formula & space group & theory & result \\
\hline
ordered In$_{0.6}$Ga$_{0.4}$As & R3m, #160 & HSE & calculated minimum direct band gap 0.41 eV; calculated fundamental gap including spin–orbit effects 0.29 eV \\
SbAs$_3$Te$_6$ & P2$_1$/m, #11 & HSE & calculated minimum direct band gap 0.77 eV; calculated fundamental gap including spin–orbit effects 0.54 eV \\
Ca2TiO4 & Pbca & HSE & calculated minimum direct band gap 3.99 eV \\
gadolinium molybdate & Ia$\bar{3}$d, #230 & HSE & calculated minimum direct band gap 5.52 eV \\
Mg$_2$Cd$_3$ZnO$_6$ & C2/m, #12 & HSE & calculated minimum direct band gap 2.58 eV; calculated fundamental gap including spin–orbit effects 2.27 eV \\
BeGeAs$_2$ & Pca2$_1$, #29 & HSE & calculated minimum direct band gap 1.26 eV; calculated fundamental gap including spin–orbit effects 1.15 eV; volumetric mass density 4.88 g/cm³; ΔE vs. competing phases 5 meV per atom \\
PbO2 & P4/nmm & HSE & calculated minimum direct band gap 1.98 eV \\
RbY$_2$CuS$_4$ & Cmcm, #63 & HSE & calculated minimum direct band gap 2.12 eV; calculated fundamental gap including spin–orbit effects 1.97 eV \\
calcium scandium silicate & Ia$\bar{3}$d, #230 & HSE & calculated minimum direct band gap 6.04 eV \\
Ga4GeSb2Te & I-42m & HSE06+D3 & calculated minimum direct band gap 1.07 eV; calculated fundamental gap including spin–orbit effects 0.74 eV; volumetric mass density 5.63 g/cm³; ΔE vs. competing phases 7 meV per atom \\
KHf$_2$N$_3$ & P$\bar{3}$m1, #164 & HSE & calculated minimum direct band gap 3.56 eV; calculated fundamental gap including spin–orbit effects 2.70 eV \\
HfV$_{10}$O$_{27}$ & P1, #1 & HSE & calculated minimum direct band gap 3.12 eV; volumetric mass density 2.46 g/cm³ \\
In3Ga3Al2As8 & I-43m & HSE & calculated minimum direct band gap 1.35 eV \\
Al3BO6 & Pnma & HSE & calculated minimum direct band gap 7.78 eV; volumetric mass density 3.79 g/cm³; ΔE vs. competing phases 28 meV per atom \\
GeSi$_2$O$_6$ & C2, #5 & HSE & calculated minimum direct band gap 6.99 eV; calculated fundamental gap including spin–orbit effects 6.79 eV; volumetric mass density 3.11 g/cm³; ΔE vs. competing phases 18 meV per atom \\
EuMg3(BF4)8 & P1 & HSE & calculated minimum direct band gap 4.54 eV \\